DFT results

formula, case, functional, remark, charge state of lowest formation energy for EF at the MoS2 monolayer VBM [e], lowest-energy charge state when the Fermi level is at the conduction band edge of the MoS2 monolayer [e]
extra hydrogen atom in an interstitial position near the boundary between Al2O3 (amorphous) and MoS2 (monolayer), "interface 2, 0.4 Å deep in monolayer MoS2, binds 1 O when in charge state +1 and 1 Al when in charge state -1", r2SCAN+rVV10, one site in one model; shallow levels aren't counted; its depth differs with its charge, 1, -1
V_O–N pair near the amorphous HfO2/1L MoS2 heterointerface, "in the amorphous HfO2, 1.1 Å away from interface 1", HISS, one site in one model; shallow levels aren't counted; the defect moves or rebonds away from this site; a stable charge may be missing; a more oxidized form may be more stable, 3, 1